Ti3Fe4P4 (#71) by r²SCAN → plasma frequency 1.73 eV, rms Fermi velocity 1.55 ×10⁵ m/s, resistivity times mean free path 27.5 ×10⁻¹⁶ Ω m², lowest plasma frequency 1.37 eV, highest plasma frequency 2.13 eV, resistivity times mean free path along best axis 19.9 ×10⁻¹⁶ Ω m²
Ba3Ni3Ga8 (#71) by r²SCAN → plasma frequency 3.04 eV, rms Fermi velocity 4.61 ×10⁵ m/s, resistivity times mean free path 26.5 ×10⁻¹⁶ Ω m², lowest plasma frequency 2.72 eV, highest plasma frequency 3.43 eV, resistivity times mean free path along best axis 20.8 ×10⁻¹⁶ Ω m²
Ba2UNbO6 (#12) by r²SCAN+U → plasma frequency 1.86 eV, rms Fermi velocity 2.83 ×10⁵ m/s, resistivity times mean free path 41.9 ×10⁻¹⁶ Ω m², lowest plasma frequency 1.27 eV, highest plasma frequency 2.13 eV, resistivity times mean free path along best axis 31.4 ×10⁻¹⁶ Ω m²
W3Ge (Pm-3n) by r²SCAN → plasma frequency 5.90 eV, rms Fermi velocity 6.93 ×10⁵ m/s, resistivity times mean free path 9.97 ×10⁻¹⁶ Ω m²